Simulation summary

ZnSe, (10-10) film, ~10 Å thick, outermost Se replaced by Te by r²SCAN => IP 5.15 eV